DFT results

[transition-state theory on rev-vdW-DF2//r2SCAN+rVV10] methylated amorphous SiO2 with 2.8 Si-CH3/nm² and 1.4 OH/nm² (model of SiOCH), 1,2,4-triazole adsorbed, A = 1.45 nm² per cell (remark: not checked against measurements; one patch of a glass that a learned potential made; the slab may have a lower form): Arrhenius E_a for molecular desorption at 250 °C = 0.85 eV, log10 of the molecular desorption rate constant in s⁻¹ at 150 °C = 7.1, log10 of the molecular desorption rate constant in s⁻¹ at 250 °C = 9.0, log10 of the molecular desorption rate constant in s⁻¹ at 350 °C = 10.3, log10 of the molecular desorption rate constant in s⁻¹ at 450 °C = 11.3